Calculated properties

DFT (LDA) run on As₂PS₆ (P3̄1m) (remark: doubtful: it includes the strain energy of another functional's geometry) finished: energy of mixing from AsS2 and PS2 in the P-3m1 structure = -24.93 meV/atom